First-principles data

crystal	case	functional	result
gaseous HCN	-	PBE0-D3(BJ)	C-H bond length 1.07 angstrom; C-N bond length 1.15 angstrom
the gas-phase abstraction AlH(CH3)2 + CH3 → AlH(CH2)(CH3) + CH4	-	ωB97X-D3(BJ)	C–H bond distance (reacting bond, first reactant) 1.11 angstrom; Mayer's bond order for the reacting carbon-hydrogen bond in the first-listed reactant 0.93; first reactant's Hirshfeld charge on aluminum 0.55 e; partial charge on the reacting carbon atom of the first reactant (Hirshfeld) -0.32 e
gaseous CHFBr⁻	singlet, anion of: bromofluoromethyl radical	ωB97X-D3(BJ)	C–H distance 1.112 angstrom; C–F distance 1.420 angstrom; C–Br distance 2.172 angstrom; Br–C–F angle 102 deg; Br–C–H angle 92 deg; F–C–H angle 101 deg
transition state of the gas-phase abstraction Ru(EtCp)2 + OH → Ru(cyclo[C(CHCH3)CHCHCHCH])(EtCp) + H2O	doublet path	ωB97X-D3(BJ)	interatomic distance R(C-H) of the cleaving bond 1.18 angstrom; Mayer bond order (MBO) of the C–H bond being broken 0.74; length of the forming O–H bond 1.41 angstrom; Mayer bond order of the incipient O···H bond 0.29